the reaction C2H2* + O* → CHC* + OH* on Co(0001) by optB88-vdW//rev-vdW-DF2 (remark: not checked against measurements) → reaction energy at infinite separation of the adsorbed species 0.57 eV
cubic rocksalt (B1) AlN doped with silicon on 18.8% of the cation sites, charge-balanced by vacancies on 6.25% of the cation sites, stress-free, Al$_{36}$Si$_{9}$N$_{48}$ SQS supercell, one configuration by r²SCAN (remark: not checked against measurements) → a-axis lattice constant 4.010 Å